Calculated properties

Task: estimate the rVV10 result for PdFeZn2 (space group P4/mmm) (on the lattice of PdPtZn2).
Answer: calculated electronic band gap 0.0 eV

Task: estimate the HSE06@PBE result for WMo3S3Se5 (space group P3m1) ((0001)-plane biaxial strain: +0.8%).
Answer: calculated electronic band gap 0.8 eV